Calculated properties

rock-salt ZrN (space group Fm-3m), Ta substituting for Zr, 1 in 27 | LDA | density of states within about 0.4 eV of the Fermi energy: 0.329 states/eV per atom
TiSn3S5Se3 (space group P1), V_S⁰ defect (site 3 of 5), calculated in a cell of 24 atoms | optB86b-vdW | density of states within about 0.4 eV of the Fermi energy: 0.229 states/eV per atom
SrHgPb intermetallic (space group Cmc21), La_Sr defect, 1/8 substitution | r2SCAN+SOC | density of states within about 0.4 eV of the Fermi energy: 0.332 states/eV per atom
HgInPSe (space group R3m), (11-20) surface, 8.4 Å film | r2SCAN+SOC | IP: 5.60 eV
magnesium scandium tantalum oxide (MgScTaO5) (space group Amm2), N_O defect (site 2 of 6), 1/30 substitution | HSE06 | theoretical largest eigenvalue gap in the neighborhood of the Fermi level: 2.789 eV | theoretical HOMO-LUMO energy gap ΔE_HL: 2.201 eV | total magnetic moment per cell: 1 Bohr magnetons | maximum spin magnetic moment on a single atom: 0.656 Bohr magnetons
PtAuCuIn intermetallic (space group I-4m2), Fe_Pt defect, 1/8 substitution | r2SCAN+rVV10 | density of states within about 0.4 eV of the Fermi energy: 0.332 states/eV per atom | electron spin polarization in an energy window around E_F: -7.49 % | maximum spin magnetic moment on a single atom: 2.972 Bohr magnetons
francium manganese chloride (Fr2MnCl4) (space group I4/mmm), V_Mn⁰ defect, 28-atom host supercell, chemical potentials taken from the elemental phases | r²SCAN | ΔE_f: 4.04 eV
LaRhGe (space group I41md), (110) surface, 4.6 Å film | SevenNet-l3i5 (machine-learned potential) | E_surf: 0.89 J/m²
(111) L12 TaRh3 surface (space group Pm-3m), 13.3 Å thick film | optPBE-vdW | density of states within about 0.2 eV of the Fermi energy: 0.810 states/eV per atom
Fe2Co3Ge (space group P-3m1) | HSE06 | density of states within about 0.2 eV of the Fermi energy: 0.112 states/eV per atom | electron spin polarization in an energy window around E_F: 99.88 % | maximum spin magnetic moment on a single atom: 3.304 Bohr magnetons
CdHg2S2Se (space group Cmc21), (010) surface, 3.6 Å film | PBEsol+D3(BJ) | IP: 5.32 eV
magnesium indium tin oxide (MgIn2SnO6) (space group R3), V_Sn⁰ defect, calculated in a cell of 40 atoms | MS-B86bl | total magnetic moment per cell: 4.002 Bohr magnetons | maximum spin magnetic moment on a single atom: 0.591 Bohr magnetons
hafnium molybdenum oxide (Hf2MoO6) (space group C2/m) | LDA | magnetic moment per atom: 0.21 μB/atom
zirconium iron silicide (ZrFe10Si2) (space group C2/m), Fe_Si⁰ defect, 26-atom host supercell, chemical potentials taken from the elemental phases | r²SCAN | ΔE_f: 1.44 eV
Nb2TaMo2W4 intermetallic (space group C2/m) | PBEsol | volume: 16.1 Å³ per atom
TaW2Mo intermetallic, slab cut parallel to the (010) plane, ~11 Å thick, indexed on the ordered crystal's axes, outermost Mo replaced by Ru | LDA | density of states within about 0.2 eV of the Fermi energy: 0.640 states/eV per atom
(11-20) In3Ga2P4Sb surface (space group R3m), 6.2 Å thick film | HSE06 | theoretical E_g: 1.04 eV
La4Pt3Au intermetallic (space group Pmm2), La_i⁰ defect, 32-atom host supercell, chemical potentials taken from the elemental phases | MACE-MPA-0 (machine-learned potential) | ΔE_f: 2.32 eV
Co8Al intermetallic (space group I4/mmm), (001) surface, 7.0 Å thick film | r²SCAN | average nearest-neighbor distance ⟨d_NN⟩: 2.436 angstrom | film thickness (nucleus to nucleus): 5.379 angstrom | smallest interatomic separation: 2.419 angstrom
Sn4SeS4 (space group I4/m) | PBEsol | volume: 24.4 Å³ per atom
Ag3InP2O8 (space group C2/m) | HSE06 | theoretical E_g: 3.01 eV
protactinium oxide (PaO2) (space group Fm-3m), (110) surface, 5.7 Å thick film | r2SCAN+SOC | WF: 2.08 eV
HgZnSSe (space group Cm) | HSE06 | theoretical E_g: 1.14 eV
(100) In2AlPSb2 surface (space group I-4m2), 6.6 Å thick film | r2SCAN+D4 | electron affinity (EA): 4.57 eV